When Rh on Ge's site in Ge4SeS3 (space group P-1) (an ordered alloy, on the 2i site with 2 S + 1 Se neighbours at a mean 2.48 Å) is calculated with r2SCAN+rVV10 (remark: this charge state isn't settled), the QTAIM charge of the Rh atom with the defect in the -1 charge state is 0.11 e.